* NbNiPt (C2/c), +1.5% biaxial strain in the (001) plane: PET-MAD-S 1.6 (machine-learned potential) energy relative to the unstrained structure 8.444 meV atom⁻¹, average in-plane normal stress (+ tensile, − compressive) 6.121 GPa
* Mo (Im-3m, No. 229), [110] axis strained by +1%, remaining dimensions unchanged: PET-OMat-S (machine-learned potential) energy relative to the unstrained structure 1.844 meV atom⁻¹, σ (uniaxial, tension positive) 3.716 GPa
* 27R-SiC (R3m), -1% uniaxial strain along [0001]: r2SCAN meta-GGA energy relative to the unstrained structure 1.850 meV atom⁻¹, σ (uniaxial, tension positive) -5.768 GPa
* Li2ClI (I-42d, No. 122), +3% biaxial strain parallel to (001): DFT (PBEsol) energy relative to the unstrained structure 2.054 meV atom⁻¹, average in-plane normal stress (+ tensile, − compressive) 0.406 GPa
* GaBr2I (P6_3/mmc, No. 194), -1.5% (11-20) biaxial strain, out-of-plane dimension fixed: DFT (PBEsol) energy relative to the unstrained structure 2.813 meV atom⁻¹, average in-plane normal stress (+ tensile, − compressive) -0.803 GPa
* zinc-blende AlAs, -1% biaxial strain parallel to (111): DFT (PBEsol) energy relative to the unstrained structure 2.369 meV atom⁻¹, average in-plane normal stress (+ tensile, − compressive) -1.631 GPa
* rutile RuO2, [100] axis strained by +1.5%, remaining dimensions unchanged: GFN1-xTB (tight binding) energy relative to the unstrained structure 1.846 meV atom⁻¹, σ (uniaxial, tension positive) 3.394 GPa
* gamma′-TaCo3, +1.6% biaxial strain parallel to (111): PET-MAD-S 1.6 (machine-learned potential) energy relative to the unstrained structure 9.687 meV atom⁻¹, average in-plane normal stress (+ tensile, − compressive) 8.045 GPa
* ScInS2 (R3m, No. 160), -2.4% biaxial strain parallel to (0001): PET-OMAD-S (machine-learned potential) energy relative to the unstrained structure 7.878 meV atom⁻¹, average in-plane normal stress (+ tensile, − compressive) -2.525 GPa
* Al3As2Sb (I-4m2, No. 119), -3% biaxial strain parallel to (001): DFT (PBEsol) energy relative to the unstrained structure 14.54 meV atom⁻¹, average in-plane normal stress (+ tensile, − compressive) -3.220 GPa
* Co2FeSi (Fm-3m), +0.75% biaxial strain in the (001) plane: PET-OMat-S (machine-learned potential) energy relative to the unstrained structure 0.531 meV atom⁻¹, average in-plane normal stress (+ tensile, − compressive) 1.077 GPa
* scheelite LuNbO4 (I41/a), +0.5% biaxial strain in the (001) plane: PET-MAD-S 1.6 (machine-learned potential) energy relative to the unstrained structure 0.634 meV atom⁻¹, average in-plane normal stress (+ tensile, − compressive) 1.698 GPa